Simulation summary

We ran vdW-DF-cx on SnIn2Se2Te2 (I-4m2, tetragonal) and found that its DOS within ~0.2 eV of EF is 0.342 states/eV per atom. When intermetallic WRh2Al (P4/mmm, tetragonal) (+1% (100) biaxial strain) is calculated with r²SCAN, the DOS within ~0.2 eV of EF is 0.288 states/eV per atom, the Fermi-surface average of vF is 6.443 10⁵ m/s, the total energy per atom referenced to zero strain is 4.595 meV atom⁻¹ and the average in-plane stress (tensile positive) is 5.186 GPa. When ScHfAu4Si2 (Amm2) (-0.8% biaxial strain in the (001) plane) is calculated with PBEsol, the DOS within ~0.2 eV of EF is 0.296 states/eV per atom, the total energy per atom referenced to zero strain is 1.761 meV atom⁻¹ and the average in-plane stress (tensile positive) is -2.110 GPa. We ran TM on ordered Ta0.5Nb0.5Sn2 (I422, tetragonal) and found that its DOS within ~0.2 eV of EF is 0.588 states/eV per atom.